* cubic Cu (copper) (space group Fm-3m), substitutional Mn-Mn pair on Cu sites, periodic simulation cell of 108 sites: RPBE on rescaled r2SCAN geometries (remark: the same calculation in r2SCAN missed its lab check on indium's pairs in Cu and Ag) binding energy Eb in the most energetically favorable arrangement identified (positive values indicate attraction) 0.042 eV
* hexagonal Ru (ruthenium) (space group P63/mmc), interstitial O paired with Al substituting for Ru, supercell of 96 sites, d_pair = 1.75 Å, no host neighbors in common, CN(O–Ru) = 3: r2SCAN meta-GGA (remark: not checked against measurements) E_bind (> 0 attractive, < 0 repulsive) 0.892 eV
* cubic Mo (molybdenum) (space group Im-3m), interstitial O paired with Cu substituting for Mo, supercell of 108 sites, d_pair = 1.96 Å, no host neighbors in common, CN(O–Mo) = 5: PBEsol on rescaled r2SCAN geometries (remark: not checked against measurements; the interaction reaches far, so further shells and periodic images may matter) E_bind (> 0 attractive, < 0 repulsive) 1.009 eV